First-principles data

When Mg2Zn3SSe4 in R3m, no. 160 (+1.6% biaxial strain in the (10-10) plane, other dimensions held) is calculated with PET-OMat-S (machine-learned potential) (remark: without LO-TO splitting), the highest phonon wavenumber at q = 0 (without LO–TO splitting) is 312 cm-1.

When PbSi2Ge2 in Cm is calculated with HSE06 (remark: doubtful), the calculated lowest direct bandgap is 0.313 eV.

We ran r2SCAN on HfZr3Zn4 in Im-3m, no. 229 (remark: without LO-TO splitting) and found that its highest phonon wavenumber at q = 0 (without LO–TO splitting) is 258 cm-1.

We ran PBEsol on SnHg3S4 in P-43m, no. 215 (remark: without LO-TO splitting) and found that its highest phonon wavenumber at q = 0 (without LO–TO splitting) is 261 cm-1.

We ran HSE06 on ScZrIr2 in Fm-3m (remark: doubtful: it includes the strain energy of another functional's geometry) and found that its formation energy per atom is -1.1 eV atom⁻¹.

We ran BEEF-vdW on CaCo2Si2 in I4/mmm, no. 139 (-1.2% biaxial strain in the (001) plane) and found that its average DOS within approximately ±0.2 eV of the Fermi level is 0.419 states/eV per atom, its E(ε) − E(0) is 3.530 meV/atom and its mean biaxial stress (tension positive) is -3.031 GPa.

We ran HSE06 on SrPtGe3 in I4mm (+3.6% uniaxial strain along [001]) and found that its atomic volume is 21 Å^3/atom.

We ran MACE-MPA-0 (machine-learned potential) on W4AlC2As in P-6m2 (remark: doubtful: the cell is unstable against strain in DFT) and found that its shear modulus (VRH average) is 89.61 GPa, its E_VRH is 234.1 GPa, its C11 is 319.2 GPa, its C12 is 119.6 GPa, its C13 is 163.3 GPa and its C33 is 282.9 GPa.

We ran PET-OMat-S (machine-learned potential) on C49 TiSi2 in Cmcm (+1.5% uniaxial strain along [001]) and found that its E(ε) − E(0) is 2.158 meV/atom and its uniaxial tensile stress (negative in compression) is 3.225 GPa.

When B6P2AsSb3 in P3m1, no. 156 (-0.8% biaxial strain in the (10-10) plane) is calculated with LDA, the E(ε) − E(0) is 1.968 meV/atom and the mean biaxial stress (tension positive) is -2.663 GPa.

We ran evGW0@r²SCAN on InAl2AsSb2 in P3m1, no. 156 and found that its calculated band gap is 0.7 eV.

When stannite Cu2HgSiTe4 is calculated with LDA, the atomic volume is 27 Å^3/atom.